formula, space group, system, theory, remark, formation energy [eV], experimental value
IrRu2HfO8, "Pmmm, orthorhombic", "neutral O vacancy (VO) (next to 3 Ru), 24-atom cell, from the pure elements", SevenNet-0 (machine-learned potential), -, 2.7, -
Ni17Th2, "P63/mmc, hexagonal", "neutral Ni vacancy (VNi) (10-fold site), 38-atom cell, Th-rich", GGA-PBEsol, -, 1.4, -
ordered Hf0.5Ti0.5Si2, "P21/m, monoclinic", "neutral Hf antisite on the Ti site (HfTi), 24-atom cell, from the pure elements", WC, doubtful: it includes the strain energy of another functional's geometry, 0.0, -
AlAg2Li, "Fm-3m, cubic", "neutral Li vacancy (VLi), 32-atom cell, from the pure elements", PET-OMat-S (machine-learned potential), -, 1.3, -
PtHfSi, "Pnma, orthorhombic", "neutral Si vacancy (VSi), 24-atom cell, from the pure elements", GGA-PBEsol, -, 3.0, -
BP, -, "neutral B antisite on the P site (BP) in a sheet, 32-atom cell, P-rich", MACE-MPA-0+D3(BJ) (machine-learned potential), -, 1.7, -
ordered Cd0.5Zn0.5O, "P3m1, trigonal", "neutral Zn self-interstitial (Zn_i), 36-atom cell, from the pure elements", r²SCAN, doubtful: it includes the strain energy of another functional's geometry, 1.0, -
ordered In0.6Ga0.4As0.6Sb0.4, "Cm, monoclinic", "neutral As antisite on the In site (AsIn) (next to 1 As and 3 Sb), 30-atom cell, from the pure elements", MACE-MPA-0+D3(BJ) (machine-learned potential), -, 0.9, -
Nb2Mo2SSe7, P3m1, "neutral Mo-on-Se antisite (site 1 of 7), 36-atom cell, from the pure elements", SevenNet-l3i5 (machine-learned potential), doubtful: it includes the strain energy of another functional's geometry, 3.9, -
ordered Ta0.5Nb0.5As0.25P0.75, "Cm, monoclinic", "neutral Ta vacancy (VTa) (next to 6 P), 24-atom cell, from the pure elements", GGA-PBE, -, 4.1, -
Hf3TiS8, P2/m, "neutral S vacancy (site 1 of 4), 24-atom cell, from the pure elements", MACE-MPA-0+D3(BJ) (machine-learned potential), -, 3.3, -
ordered W0.5Mo0.5S2, -, "neutral S antisite on the W site (SW) in a sheet, 36-atom cell, from the pure elements", GGA-PBE, -, 6.0, -
ordered W0.5Mo0.5Se0.5Te1.5, "P3m1, trigonal", "neutral Se self-interstitial (Se_i), 24-atom cell, from the pure elements", GGA-PBE, doubtful: it includes the strain energy of another functional's geometry, 3.3, -
Zn3CdMg2O6, "R3, rhombohedral", "neutral Zn vacancy (VZn), 24-atom cell, from the pure elements", PET-OMat-S+D3(BJ) (machine-learned potential), -, 5.7, -
Ge2SiC, "P-4m2, tetragonal", "neutral C antisite on the Si site (CSi), 32-atom cell, from the pure elements", GGA-PBEsol, -, 0.6, -
GaP, "R-3m, rhombohedral", "neutral Li at an interstitial site (Li_i), 28-atom cell, Ga-rich", RPBE, doubtful: it includes the strain energy of another functional's geometry, 0.8, -
L12 Pd3Pt, Pm-3m, "neutral Pt-on-Pd antisite, 32-atom cell, Pd-rich", vdW-DF-cx, doubtful: it includes the strain energy of another functional's geometry, 0.0, -
FeB-type HfSi, -, "neutral Si vacancy (VSi), 32-atom cell, Si-rich", RPBE, doubtful: it includes the strain energy of another functional's geometry, 2.4, -
Al2PAs, P-4m2, "neutral As vacancy, 32-atom cell, from the pure elements", GGA-PBE, -, 3.8, -
SnSi4C3Ge2, P3m1, "neutral Ge vacancy (3-fold site), 30-atom cell, from the pure elements", optB88-vdW, doubtful: it includes the strain energy of another functional's geometry, -1.1, -
Sn2InCuP4, "I-4, tetragonal", "neutral Sn antisite on the Cu site (SnCu), 32-atom cell, from the pure elements", PET-OMat-S+D3(BJ) (machine-learned potential), -, 2.0, -
In3La, "Pm-3m, cubic", "neutral H at an interstitial site (H_i), 32-atom cell, La-rich", SCAN, doubtful: it includes the strain energy of another functional's geometry, 0.3, -
SnSi5Ge5C, "Pm, monoclinic", "neutral C antisite on the Ge site (CGe) (site 1 of 5), 24-atom cell, from the pure elements", PET-OMat-S (machine-learned potential), -, 2.0, -
NiPtTi2Si2, "Pmn21, orthorhombic", "neutral Pt antisite on the Ti site (PtTi) (11-fold site), 24-atom cell, from the pure elements", r²SCAN, -, 1.7, -
Ru5Pt, P-6m2, "neutral Ru vacancy (site 3 of 3), under +1.5% of biaxial strain in the (0001) plane, 24-atom cell, Ru-rich", r²SCAN+SOC, doubtful: it includes the strain energy of another functional's geometry, 3.3, -
Al3CuPt, "P3m1, trigonal", "neutral Al antisite on the Cu site (AlCu), 30-atom cell, from the pure elements", GGA-PBE, -, 1.3, -
rock-salt ScN, -, "neutral N vacancy (VN), 32-atom cell, Sc-rich", DFT-LDA, doubtful: it includes the strain energy of another functional's geometry, -0.7, -
Y2AlSi2, C2/m, "neutral Y-on-Al antisite, under +1.5% of biaxial strain in the (001) plane, 35-atom cell, from the pure elements", r²SCAN, doubtful: it includes the strain energy of another functional's geometry, 1.0, -
4H-SnS2, "P63mc, hexagonal", "neutral S vacancy (VS) (site 1 of 2), 24-atom cell, S-rich", optB88-vdW, -, 1.5, -
Ti, Fm-3m, "neutral Ti vacancy, 36-atom cell, from the pure elements", GGA-PBEsol, -, 2.1, Ti (P63/mmc): vacancy formation energy 1.27 eV
SnPbSSe, "R3m, rhombohedral", "neutral Se antisite on the Sn site (SeSn), 28-atom cell, from the pure elements", MACE-MPA-0 (machine-learned potential), -, 1.8, -
ordered Hf0.125Zr0.875N, "C2/m, monoclinic", "neutral Zr vacancy (VZr) (site 3 of 4), 32-atom cell, from the pure elements", PET-OMAD-S (machine-learned potential), -, 3.3, -